Calculated properties

compound, space group, system, method, remark, specific surface energy [J/m2]
Fe4Co5Ge, C2/m, (001) surface, r2SCAN, -, 2.46
ZrCuSiAs, P4/nmm, (111) surface, r2SCAN+rVV10, -, 1.75
V9NiO15(10-1) surface, P-1, -, r2SCAN+rVV10, -, 1.63
Lu4Ba3O9(02-27) surface, R3, -, r2SCAN+rVV10, -, 1.26
Zr6O2N(112) surface, Pnnm, -, r2SCAN, -, 1.84
AuPd2Hf2(010) surface, Cmcm, -, r2SCAN, -, 1.65
W4Ta3(105) surface, I4/mmm, -, r2SCAN, -, 3.43
CdInAsS, Pmn21, (100) surface, r2SCAN, -, 0.50
Pd3Zr3Sb4(321) surface, I-43d, -, r2SCAN+rVV10, may be polar, 1.44
PdZr(111) surface, Cmcm, -, r2SCAN, -, 1.60
Rh2P(100) surface, Fm-3m, -, r2SCAN, -, 2.00
AgRhTe4, P2/m, (111) surface, r2SCAN+rVV10, -, 0.63
In3Te, Imma, (211) surface, RPBE, -, 0.11
Ca5Si2N6, C2/c, (11-2) surface, r2SCAN+rVV10, -, 1.27
ScCuBaTe3(001) surface, Cmcm, -, r2SCAN, -, 0.43
modified-fluorite RuO2(100) surface, -, -, r2SCAN, -, 1.75
GaTi2N MAX phase(10-11) surface, -, -, r2SCAN+rVV10, -, 2.27
vysotskite (PdS), P4_2/m, (110) surface, r2SCAN, -, 0.99
Ir2Mn(10-1) surface, Cm, -, r2SCAN, -, 2.45
HfNi2Ge(331) surface, Fm-3m, non-spin-polarized, r2SCAN, -, 1.63
monoclinic Ga2S3(130) surface, Cc, -, r2SCAN, -, 0.55
ErTl7, P4/mmm, (001) surface, r2SCAN+rVV10, -, 0.48
Ga16Mg8Si7CAs32(110) surface, I-42m, -, r2SCAN, -, 0.72
ZrSc2O(100) surface, Cmmm, -, r2SCAN+rVV10, -, 1.48